Calculated properties

amorphous SiO₂ with 4.1 OH/nm², reaction [C2H3O2]* + TiCl4 → Cl* + [C2H3O2]TiCl3 at a full inhibitor layer of acetic acid (bound by AcOH + OH* → C2H3O2* + H2O; 3.4 per nm²), 1.45 nm² cell, gas at 10 Pa
functional: transition-state theory on rev-vdW-DF2//r2SCAN+rVV10
remark: not checked against measurements; an unconfirmed saddle; one patch of a glass that a learned potential made; the slab has a lower form; with estimated vibrations
lg(k/s⁻¹) for the reaction starting from the adsorbed state, 250 °C: 0.1